InI, sheet | GLLB-SC | calculated energy gap 3.53 eV